First-principles data

| Compound | Symmetry | System | Functional | Result |
|---|---|---|---|---|
| CuSc2Si3 | Fmmm | - | r2SCAN meta-GGA | volume 16.4 Å³/atom |
| KNa2BO3 | Pmmn | - | r2SCAN meta-GGA | bulk modulus K 54 GPa |
| ScZr2N | Cmmm | - | r2SCAN meta-GGA | shear modulus of elasticity 43 GPa; elastic modulus 113 GPa |
| PbNi6La12 | Im-3 | - | r2SCAN meta-GGA | volume 28.4 Å³/atom |
| rutile iridium(IV) oxide (210) surface | - | - | r2SCAN meta-GGA | surface energy per unit area 2.12 J m-2 |
| strontium selenogallate | Cccm | - | r2SCAN meta-GGA | volume 27.2 Å³/atom |
| ZnCo4Si3 | R3 | - | r2SCAN meta-GGA | volume 11.0 Å³/atom |
| chromium diselenide | P-3m1 | j: 0.25, double counting: fixed, bands: pbesol, kelvin: 600 | PBEsol+DMFT at 600 K with J = 0.25 eV and a fixed double counting | DMFT magnetic-ion character of the band-edge states (lesser of the two edge values, 0 if there is no gap or a broad band defines it) 0.00 % |
| C2Te2F6 | P21/c | - | r2SCAN+D4 | lattice energy 63.7 kJ/mol |
| CrCs4Se4 | P4_2/nmc | - | r2SCAN+DMFT on the frontier bands at 600 K, paramagnetic | Eg (paramagnetic, frontier-band DMFT) 3.3 eV; persistent on-site moment m_loc with the frontier bands treated in DMFT 2 μB |
| Ti8Sb | I4/mmm | - | r2SCAN+DMFT at 600 K with a fixed double counting, paramagnetic | DMFT-calculated electronic gap of the paramagnet 0.0 eV; ratio of the DMFT effective mass to the band mass 1.19; γ_DMFT per f.u. 26.8 mJ/(mol K²); max. local √⟨m_z²⟩ (DMFT) 1.64 μB; largest persistent on-site moment along one axis in the paramagnetic DMFT solution 0.14 μB |
| Al9Sr5 | R-3m | - | r2SCAN meta-GGA | crystal density 3.20 g/cm³; formation energy ΔEcp relative to the most competing phases 0 meV atom⁻¹; energy of cohesion 3.25 eV atom⁻¹; Fermi-level density of states 0.41 per eV per atom |